{"compound": "an extra H atom in amorphous Ti60Ni40", "system": "in one cell, at the most stable site, with nearby atoms Ti 1.88, Ti 1.90, Ti 1.92, Ti 1.93 Å away, without zero-point energy", "method": "RPBE on rescaled r²SCAN geometries", "remark": "the same calculation in r2SCAN missed its lab check on diffusion barriers; a learned potential made the glass", "lowest site solution energy per atom referenced to gaseous H₂ [eV]": -0.55}
{"compound": "Ru in place of one Al atom 2.1 Å below the Al/Co-terminated CoAl(110) surface", "method": "rev-vdW-DF2", "remark": "magnetic, but relaxed without spin", "height of the ruthenium atom over the uppermost atoms of the pristine surface [Å]": -2.01, "distance of Ru from the ideal lattice position [Å]": 0.11, "Ru–Co nearest-neighbour distance [Å]": 2.38, "Ru–Al nearest-neighbour distance [Å]": 2.83, "Ru Bader charge [e]": -0.51, "maximum displacement of the host atoms [Å]": 0.09}
{"compound": "amorphous SiO2 with 4.1 OH per nm²", "system": "reaction [C2H5O]* + MoCl5 → Cl* + [C2H5O]MoCl4 at a full inhibitor layer of ethanol (bound by EtOH + OH* → C2H5O* + H2O; 3.4 per nm²), 1.45 nm² cell, gas at 10 Pa", "method": "transition-state theory on rev-vdW-DF2//r²SCAN+rVV10", "remark": "not checked against measurements; one patch of a glass that a learned potential made; the slab has a lower form; with estimated vibrations", "Arrhenius activation energy at 400 °C, relative to the adsorbed state [eV]": 1.02, "log10 k_fwd (k_fwd in s⁻¹, adsorbed reactant) at 400 °C": 3.5, "log kb (base 10, backward reaction, s⁻¹) at 400 °C": 4.0, "lg of the reactive collision probability at the surface at 400 °C": -10.0}
{"compound": "Mo(110), with half a layer of O in threefold hollows (2×1)", "system": "C atom (bonded to 3 H and N; one of 3 alike) of intact adsorbed NMe3, coverage 0.89 per nm²", "method": "r²SCAN on r²SCAN+rVV10 geometries", "ground-state partial charge on C from Bader analysis [e]": 0.29, "Bader atomic charge q(C) in the core-hole final state, hole charge counted [e]": -0.80, "Bader electron gain ΔN of the adsorbate in response to core ionization (overestimates the transferred charge)": 0.28, "spread of initial-state C 1s binding-energy shifts over like sites (maximum minus minimum) [eV]": 0.34}
{"compound": "non-crystalline InGaZnO₄ formed by cooling at 270 kelvin per picosecond", "system": "O atom (bonded to 1 In, 1 Ga and 1 Zn; 3.34 Å from the defect) at an O vacancy (charge 0; the missing O was bonded to 1 In, 1 Ga and 2 Zn; nearest metals Ga at 1.5 Å, In at 1.9 Å, Zn at 2.2 Å, Zn at 2.5 Å and In at 3.5 Å)", "method": "r2SCAN", "remark": "such values missed their lab check; a learned potential made the glass", "¹⁷O NMR quadrupolar coupling parameter C_Q [MHz]": 5.63, "electric field gradient asymmetry parameter": 0.03}
{"compound": "bare W(110)", "system": "HfCl4 adsorbed on a full inhibitor layer of pentanenitrile (bound by BuCN → C5H8N* + ½ H2; 2.7 per nm²), 1.48 nm² cell", "method": "optB88-vdW//r²SCAN+rVV10", "remark": "not checked against measurements; it binds more strongly between the inhibitors", "energy change on adsorption of the intact molecule (negative if bound) [eV]": -0.63}
{"compound": "loss of S⁻ from S₃ on gas-phase electron attachment to leave neutral S₂", "system": "parent molecule: trisulfur", "method": "ωB97M-V//ωB97X-D3(BJ)", "remark": "not checked against measurements", "thermodynamic energy threshold E_thr at 0 K [eV]": 0.39}
{"compound": "gas-phase reaction NiCl2(NHMe2) → NiCl2 + HNMe2", "method": "a collision-limit estimate on CCSD(T)//PBE0-D3(BJ)", "remark": "not checked against measurements; the program warned about an electronic state", "log10 k∞ (s⁻¹), upper bound, 200 °C": -1.0, "log10 k∞ (s⁻¹), upper bound, 300 °C": 2.2, "log10 k∞ (s⁻¹), upper bound, 400 °C": 4.4}